First-principles data

Crystal	Symmetry	System	Theory	Remark	Result
Ge<sub>4</sub>S<sub>6</sub>SeTe	R3m, No. 160	-	rev-vdW-DF2	-	computed bandgap 0.00 eV
Sc2SbAsO6	R3m	-0.8% biaxial strain in the (10-10) plane	DSH	-	computed smallest valence-to-conduction band gap at the same k-point 6.290 eV
SrMgAg2Zn2	P-3m1	-	DFT (r2SCAN)	-	enthalpy of formation -0.22 eV/atom
PtTe<sub>2</sub>	P-3m1, No. 164	-1% uniaxial strain along [11-20]	DFT-PBEsol	doubtful: it relaxed to a cell whose proportions differ from the given one's by over 8%	lowest zone-centre optic mode frequency (negative when imaginary) 104.2 cm⁻¹
CrVSe<sub>4</sub>	P2/m, No. 10	-	r2SCAN+rVV10	doubtful: two programs disagree under rVV10	magnetic moment 0.55 μB per atom
Cs₂ZnF₅	P4/mmm	-	MS-B86bl	-	density of electronic states g(E) within roughly 0.4 eV on either side of the Fermi level 0.607 states/eV per atom
Nb2Ni3Co	R-3m	at 2.5 GPa	DFT-PBEsol	-	length of lattice vector a 4.696 Å; c lattice constant 11.62 Å; D<sub>calc</sub> 9.444 g/cc; average nearest-neighbor distance ⟨d<sub>NN</sub>⟩ 2.486 Å; shortest Co nearest-neighbour distance 2.364 Å; maximum distance from Co to its first-shell neighbors 2.364 Å
NbBaNO<sub>2</sub>	P4mm, No. 99	-	PBEsol+DMFT	-	largest persistent d-electron local moment in the paramagnet 0.033 μ_B; maximum short-time (τ = 0) d-shell moment 1.462 μ_B
MgTiAgIn	P4mm	-	DFT-PBEsol	-	Debye temperature Θ<sub>D</sub> from the average sound velocity 295.2 K
Sr<sub>6</sub>Te<sub>3</sub>S<sub>2</sub>Se	C2, No. 5	-	DFT (r2SCAN)	-	D<sub>calc</sub> 4.391 g/cc; average nearest-neighbor distance ⟨d<sub>NN</sub>⟩ 3.105 Å; length of lattice vector a 7.885 Å; lattice constant b 13.64 Å; c lattice constant 7.823 Å; angle β between the conventional lattice vectors a and c 109.0 °
ZnMnBaF<sub>6</sub>	P312, No. 149	-	LDA+U	-	cell volume per atom 15.2 Å^3/atom
CdZnTe<sub>2</sub>	Pmc2<sub>1</sub>, No. 26	-	hybrid DFT (HSE06)	-	computed bandgap 1.77 eV